DFT results

compound  space group  functional  result  expt.
iron(II) oxide (FeO)  I4/m  r²SCAN+U  mass density 2.89 g cm⁻³; signed distance to the hull of all other phases (positive above) 181 meV atom⁻¹  FeO (wüstite, Fm-3m): density 5.7 g/cm³
LaRuAsO  P4/nmm  r²SCAN+rVV10  mass density 7.65 g cm⁻³; signed distance to the hull of all other phases (positive above) -132 meV atom⁻¹; E_coh per atom 6.32 eV per atom; total density of states (TDOS) at EF 0.22 per eV per atom  -
Be6O3N2  R3m  DFT (PBE)  mass density 2.80 g cm⁻³; signed distance to the hull of all other phases (positive above) 45 meV atom⁻¹; E_coh per atom 5.77 eV per atom  -
Gd2Cu2In  P4/mbm  r2SCAN meta-GGA  mass density 8.56 g cm⁻³; signed distance to the hull of all other phases (positive above) -22 meV atom⁻¹; E_coh per atom 4.03 eV per atom; total density of states (TDOS) at EF 0.48 per eV per atom  -
Zn2Ni3GaO8  C2/m  r2SCAN meta-GGA  mass density 6.05 g cm⁻³; signed distance to the hull of all other phases (positive above) 13 meV atom⁻¹; E_coh per atom 4.48 eV per atom; total density of states (TDOS) at EF 0.33 per eV per atom  -
CeMg8Ni  P4/m  r2SCAN meta-GGA  mass density 2.98 g cm⁻³; signed distance to the hull of all other phases (positive above) 103 meV atom⁻¹; E_coh per atom 2.22 eV per atom; total density of states (TDOS) at EF 0.66 per eV per atom  -
Li2B2O5  Cmcm  DFT (PBE)  mass density 2.09 g cm⁻³; signed distance to the hull of all other phases (positive above) 139 meV atom⁻¹; E_coh per atom 5.46 eV per atom  -
AgAuBr3Cl  Cc  r²SCAN+rVV10  mass density 6.01 g cm⁻³; signed distance to the hull of all other phases (positive above) -2 meV atom⁻¹; E_coh per atom 2.49 eV per atom  -
TlLa2MnS5  I4/mcm  r2SCAN meta-GGA  mass density 5.21 g cm⁻³; signed distance to the hull of all other phases (positive above) 86 meV atom⁻¹; E_coh per atom 4.76 eV per atom; total density of states (TDOS) at EF 0.49 per eV per atom  -
Sr2Au2ZnAs  Pmma  r2SCAN meta-GGA  mass density 7.97 g cm⁻³; signed distance to the hull of all other phases (positive above) 74 meV atom⁻¹; E_coh per atom 3.28 eV per atom; total density of states (TDOS) at EF 0.50 per eV per atom  -
Gd3AlO6  Cmc2_1  DFT (PBE)  mass density 7.10 g cm⁻³; signed distance to the hull of all other phases (positive above) 8 meV atom⁻¹; E_coh per atom 6.67 eV per atom  -
NaFeS2  P1  r²SCAN+rVV10  mass density 2.67 g cm⁻³; signed distance to the hull of all other phases (positive above) 83 meV atom⁻¹; E_coh per atom 3.88 eV per atom  -
chromium tetrafluoride (CrF4)  P2_1/c  r²SCAN+U  mass density 3.49 g cm⁻³; signed distance to the hull of all other phases (positive above) 39 meV atom⁻¹  CrF4 (amorphous): density 2.89 g/cm³
NaNdTe2  I41/amd  r²SCAN+rVV10  mass density 5.35 g cm⁻³; signed distance to the hull of all other phases (positive above) 23 meV atom⁻¹  -
Fe2Mo2O10H3  P-1  r²SCAN+U  mass density 3.74 g cm⁻³; signed distance to the hull of all other phases (positive above) 35 meV atom⁻¹  -
YCo3Ni2  Cmmm  r2SCAN meta-GGA  mass density 7.77 g cm⁻³; signed distance to the hull of all other phases (positive above) 56 meV atom⁻¹; E_coh per atom 4.74 eV per atom; total density of states (TDOS) at EF 0.78 per eV per atom  -
YRh3B2  P6/mmm  r2SCAN meta-GGA  mass density 8.87 g cm⁻³; signed distance to the hull of all other phases (positive above) -1 meV atom⁻¹; E_coh per atom 6.24 eV per atom; total density of states (TDOS) at EF 0.37 per eV per atom  -
SrLuCuCoO5  P4mm  r²SCAN+rVV10  mass density 7.28 g cm⁻³; signed distance to the hull of all other phases (positive above) 45 meV atom⁻¹; E_coh per atom 5.65 eV per atom  -
Mn3RhPt4  I4/mmm  r2SCAN meta-GGA  mass density 14.87 g cm⁻³; signed distance to the hull of all other phases (positive above) 22 meV atom⁻¹; E_coh per atom 5.32 eV per atom; total density of states (TDOS) at EF 0.52 per eV per atom  -
CsNiF4  P-62m  r²SCAN+U  mass density 4.52 g cm⁻³; signed distance to the hull of all other phases (positive above) 59 meV atom⁻¹  -
MnVS2  P63mc  r2SCAN meta-GGA  mass density 4.26 g cm⁻³; signed distance to the hull of all other phases (positive above) 46 meV atom⁻¹; E_coh per atom 4.63 eV per atom  -
Mn2CrCl6  Pnnm  r²SCAN+U  mass density 3.02 g cm⁻³  -
LiNi2Si2  P4/nmm  r2SCAN meta-GGA  mass density 4.53 g cm⁻³; signed distance to the hull of all other phases (positive above) 92 meV atom⁻¹; E_coh per atom 4.41 eV per atom; total density of states (TDOS) at EF 0.47 per eV per atom  -
HfS2Br2  C2/m  r²SCAN+rVV10  mass density 5.16 g cm⁻³; signed distance to the hull of all other phases (positive above) 18 meV atom⁻¹; E_coh per atom 4.48 eV per atom  -